Computed values

- RbPbIrH6 in F-43m: r2SCAN meta-GGA formation energy -0.17 eV/atom